Computed values

At the PET-MAD-S 1.6 (machine-learned potential) level, ordered Zr0.5Ti0.5NH (P4mm) shows a mixing enthalpy with respect to P4/nmm ZrNH and P4/nmm TiNH of 31.38 meV atom⁻¹.